* periclase (MgO), defect pair of scandium replacing magnesium and titanium replacing magnesium, most stable configuration of each charge state: HSE06 hybrid DFT (remark: the pair may not be bound; the supercell may bias an open shell's anisotropy; not checked against measurements) change in formation energy at a hydrostatic volume change of -1.5% (charge +2, Fermi level at the valence band top) 125 meV, change in formation energy at a hydrostatic volume change of +1.5% (charge +2, Fermi level at the valence band top) -118 meV, change in formation energy at -2% biaxial strain in the (001) plane in the most favourable orientation (charge +2, Fermi level at the valence band top) 328 meV, change in formation energy at +2% biaxial strain in the (001) plane in the most favourable orientation (charge +2, Fermi level at the valence band top) -184 meV, change in formation energy at -1% strain under uniaxial stress along [110] in the most favourable orientation (charge +2, Fermi level at the valence band top) 114 meV, change in formation energy at +1% strain under uniaxial stress along [110] in the most favourable orientation (charge +2, Fermi level at the valence band top) 27 meV
* hexagonal La2O3 [P-3m1, no. 164], defect pair of yttrium replacing lanthanum and yttrium replacing lanthanum, most stable configuration of each charge state: HSE06 hybrid DFT (remark: the supercell may bias an open shell's anisotropy; not checked against measurements) change in formation energy at a hydrostatic volume change of -1.5% (charge -1, Fermi level at the valence band top) -128 meV, change in formation energy at a hydrostatic volume change of +1.5% (charge -1, Fermi level at the valence band top) 113 meV, change in formation energy at -2% biaxial strain in the (001) plane (charge -1, Fermi level at the valence band top) -229 meV, change in formation energy at +2% biaxial strain in the (001) plane (charge -1, Fermi level at the valence band top) 16 meV, change in formation energy at -1% strain under uniaxial stress along [100] in the most favourable orientation (charge -1, Fermi level at the valence band top) -71 meV, change in formation energy at +1% strain under uniaxial stress along [100] in the most favourable orientation (charge -1, Fermi level at the valence band top) -20 meV
* zincblende ZnSe, arsenic replacing selenium, most stable configuration of each charge state: HSE06 hybrid DFT (remark: not checked against measurements) change in formation energy at a hydrostatic volume change of -1.5% (charge -1, Fermi level at the valence band top) 3 meV, change in formation energy at a hydrostatic volume change of +1.5% (charge -1, Fermi level at the valence band top) -4 meV, change in formation energy at -2% biaxial strain in the (001) plane in the most favourable orientation (charge -1, Fermi level at the valence band top) -56 meV, change in formation energy at +2% biaxial strain in the (001) plane in the most favourable orientation (charge -1, Fermi level at the valence band top) -103 meV, change in formation energy at -1% strain under uniaxial stress along [110] in the most favourable orientation (charge -1, Fermi level at the valence band top) -44 meV, change in formation energy at +1% strain under uniaxial stress along [110] in the most favourable orientation (charge -1, Fermi level at the valence band top) -26 meV
* monoclinic HfO2, defect pair of indium replacing hafnium and sulfur replacing oxygen, most stable configuration of each charge state: HSE06 hybrid DFT (remark: not checked against measurements) change in formation energy at a hydrostatic volume change of -1.5% (charge -1, Fermi level at the valence band top) 173 meV, change in formation energy at a hydrostatic volume change of +1.5% (charge -1, Fermi level at the valence band top) -185 meV, change in formation energy at -2% biaxial strain in the (001) plane (charge -1, Fermi level at the valence band top) 679 meV, change in formation energy at +2% biaxial strain in the (001) plane (charge -1, Fermi level at the valence band top) -591 meV, change in formation energy at -1% strain under uniaxial stress along [100] (charge -1, Fermi level at the valence band top) 69 meV, change in formation energy at +1% strain under uniaxial stress along [100] (charge -1, Fermi level at the valence band top) -77 meV
* sapphire (Al2O3), defect pair of germanium replacing aluminum and magnesium replacing aluminum, most stable configuration of each charge state: HSE06 hybrid DFT (remark: the supercell may bias an open shell's anisotropy; not checked against measurements) change in formation energy at a hydrostatic volume change of -1.5% (charge +1, Fermi level at the valence band top) 164 meV, change in formation energy at a hydrostatic volume change of +1.5% (charge +1, Fermi level at the valence band top) -162 meV, change in formation energy at +2% biaxial strain in the (001) plane (charge +1, Fermi level at the valence band top) -206 meV, change in formation energy at -1% strain under uniaxial stress along [100] in the most favourable orientation (charge +1, Fermi level at the valence band top) 41 meV, change in formation energy at +1% strain under uniaxial stress along [100] in the most favourable orientation (charge +1, Fermi level at the valence band top) -46 meV
* α-quartz SiO2 [P3221], C on O's site next to interstitial K, in its lowest form at each charge: HSE06 hybrid DFT (remark: the supercell may bias an open shell's anisotropy; not checked against measurements) change in formation energy at a hydrostatic volume change of -1.5% (charge 0) 83 meV, change in formation energy at a hydrostatic volume change of +1.5% (charge 0) -68 meV, change in formation energy at -2% biaxial strain in the (001) plane (charge 0) 248 meV, change in formation energy at +2% biaxial strain in the (001) plane (charge 0) -176 meV, change in formation energy at -1% strain under uniaxial stress along [100] in the most favourable orientation (charge 0) 26 meV, change in formation energy at +1% strain under uniaxial stress along [100] in the most favourable orientation (charge 0) -68 meV
* monoclinic ZrO2 [P21/c, no. 14], defect pair of nitrogen replacing oxygen and strontium replacing zirconium, most stable configuration of each charge state: HSE06 hybrid DFT (remark: not checked against measurements) change in formation energy at a hydrostatic volume change of -1.5% (charge +3, Fermi level at the valence band top) 252 meV, change in formation energy at a hydrostatic volume change of +1.5% (charge +3, Fermi level at the valence band top) -289 meV, change in formation energy at -2% biaxial strain in the (001) plane (charge +3, Fermi level at the valence band top) 236 meV, change in formation energy at +2% biaxial strain in the (001) plane (charge +3, Fermi level at the valence band top) -502 meV, change in formation energy at -1% strain under uniaxial stress along [100] (charge +3, Fermi level at the valence band top) 33 meV, change in formation energy at +1% strain under uniaxial stress along [100] (charge +3, Fermi level at the valence band top) -65 meV
* cubic diamond (C), defect pair of boron at a substitutional site and the carbon self-interstitial, most stable configuration of each charge state: HSE06 hybrid DFT (remark: the spin is unsure) change in formation energy at a hydrostatic volume change of -1.5% (charge -1, Fermi level at the valence band top) 551 meV, change in formation energy at a hydrostatic volume change of +1.5% (charge -1, Fermi level at the valence band top) -540 meV, change in formation energy at -2% biaxial strain in the (001) plane in the most favourable orientation (charge -1, Fermi level at the valence band top) 417 meV, change in formation energy at +2% biaxial strain in the (001) plane in the most favourable orientation (charge -1, Fermi level at the valence band top) -1912 meV, change in formation energy at -1% strain under uniaxial stress along [110] in the most favourable orientation (charge -1, Fermi level at the valence band top) 82 meV, change in formation energy at +1% strain under uniaxial stress along [110] in the most favourable orientation (charge -1, Fermi level at the valence band top) -487 meV